{"compound": "Au9 Cu1 Mg3 Zn7", "space_group": "Pmmm, #47", "method": "r²SCAN", "modulus of elasticity in shear [GPa]": 26, "tensile modulus [GPa]": 73}
{"compound": "C1 O3 Pd1", "space_group": "Pnma, #62", "method": "r2SCAN+rVV10", "modulus of elasticity in shear [GPa]": 23, "tensile modulus [GPa]": 60}
{"compound": "Ca1 N3 Si1 Ti4", "space_group": "Cmcm, #63", "method": "r²SCAN", "modulus of elasticity in shear [GPa]": 64, "tensile modulus [GPa]": 163}
{"compound": "Mo3 Ni1 S14 W4", "space_group": "R3, #146", "method": "r2SCAN+rVV10", "modulus of elasticity in shear [GPa]": 49, "tensile modulus [GPa]": 122}